Calculations on the (10-11) surface of SrOs2O6 (P-31m) (10.2 Å film) with HISS+SOC (remark: doubtful: it includes the strain energy of another functional's geometry) yield a surface energy of 0.43 J/m2.